Calculated properties

perovskite SrTiO3 with 2 La for Sr and 2 Sc for Ti in 8 formula units, one quasi-random cell, stress-free by LDA (remark: not checked against measurements) => total energy relative to the perovskite end members (0.75 SrTiO3 + 0.25 LaScO3) 56.2 meV per formula unit